DFT results

According to r²SCAN, a Si atom occupying an Al lattice site in AlCa2GeP in #2 (1 in 6) has an energy of substitution of 1.02 eV. According to HSE, a Bi atom occupying a Hf lattice site in orthorhombic perovskite HfSrO3 in #62 (1 in 8) has an energy of substitution of 9.40 eV. According to r2SCAN+SOC, a Ba atom occupying a Cs lattice site in AgCsCl3 in #139 (1 in 6) (remark: doubtful: it includes the strain energy of another functional's geometry) has an energy of substitution of -3.27 eV. According to GGA-PBEsol, a Ca atom occupying a Pt lattice site in A15 PtNb3 (1 in 8) has an energy of substitution of 4.76 eV. At the PET-OMat-S (machine-learned potential) level, a Cl atom occupying a Br lattice site in IrLiCs2Br6 in #164 (1 in 18) shows an energy of substitution of -0.44 eV. At the PET-OMat-S (machine-learned potential) level, an Ag atom occupying a Pd lattice site in Pd2Ta in #71 (1 in 18) shows an energy of substitution of 1.17 eV. According to r²SCAN, an Al atom occupying a Sn lattice site in SnNb5 in #12 (1 in 4) has an energy of substitution of -0.05 eV. According to BEEF-vdW, a Cr atom occupying a Ti lattice site (site 2 of 2) in MoWTi2C3 in #1 (1 in 8) (remark: doubtful: it includes the strain energy of another functional's geometry) has an energy of substitution of 2.17 eV. At the HSE level, a W atom occupying a vanadium lattice site in CoV3 in #223 (1 in 24) shows an energy of substitution of 0.74 eV. According to HSE, an Al atom occupying a Si lattice site (next to 4 Nb, 9 Si and 1 Ti) in Nb2TiSi6 in #21 (1 in 24) has an energy of substitution of 0.34 eV. At the SOGGA11 level, an As atom occupying a Li lattice site (site 1 of 3) in TaLi7O6 in #146 (1 in 14) (remark: doubtful: it includes the strain energy of another functional's geometry) shows an energy of substitution of 6.38 eV. At the r²SCAN level, a Zn atom occupying a Pd lattice site (site 1 of 5) in Pd12Hf3Mg in #123 (1 in 24) shows an energy of substitution of -0.68 eV. According to r2SCAN+D3(BJ), a Nb atom occupying a Cu lattice site in Cu3N in #221 (1 in 24) (remark: doubtful) has an energy of substitution of 0.99 eV. According to r²SCAN, a vanadium atom occupying a Cr lattice site (6-fold site) in AgCr3O8 in #2 (1 in 9) has an energy of substitution of -0.80 eV. According to GGA-PBEsol, a Ge atom occupying a P lattice site in In4N2PAs in #156 (1 in 4) has an energy of substitution of 1.21 eV. At the HSE level, a Hf atom occupying a Ti lattice site in TiZrSi2O8 in #8 (1 in 4) (remark: doubtful: it includes the strain energy of another functional's geometry) shows an energy of substitution of -1.32 eV. At the r²SCAN level, a Pb atom occupying a Sn lattice site (next to 4 S and 2 Se) in SnZrS3Se in #12 (1 in 4) shows an energy of substitution of 1.06 eV. At the r²SCAN level, a Ti atom occupying an Au lattice site in purple plague (Al2Au) in #225 (1 in 8) shows an energy of substitution of 3.15 eV. According to GGA-PBEsol, a Zn atom occupying an In lattice site (site 1 of 2) in AlIn3P4 in #121 (1 in 12) has an energy of substitution of 0.69 eV. At the PET-OMat-S (machine-learned potential) level, a P atom occupying a Te lattice site in Y2MgTe4 in #141 (1 in 16) shows an energy of substitution of 1.15 eV. According to r2SCAN+D3(BJ), a Bi atom occupying a Sn lattice site in SnAu2BaS4 in #20 (1 in 4) has an energy of substitution of 1.40 eV. At the DFT-LDA level, a S atom occupying an O lattice site (6-fold site) in Ca4O3F2 in #12 (1 in 9) (remark: doubtful: it includes the strain energy of another functional's geometry) shows an energy of substitution of 3.17 eV. At the DFT-LDA level, an O atom occupying a N lattice site in Ga4NAs2Sb in #121 (1 in 4) (remark: doubtful: it includes the strain energy of another functional's geometry) shows an energy of substitution of -1.48 eV. According to GGA-PBEsol, a Ni atom occupying a Ge lattice site in Fe3Ge in #225 (1 in 8) has an energy of substitution of 1.13 eV.